Calculated properties

Mg7NiO8 (space group P4/mmm); r2SCAN+U; mean electron effective mass 3.10 electron masses
MgPt2Zn3Si2 (space group P3m1); r2SCAN; states at the Fermi level per eV per atom of its element (Pt 5d) 0.15; states at the Fermi level per eV per atom of its element (Zn 3d) 0.006; states at the Fermi level per eV per atom of its element (Si 3p) 0.38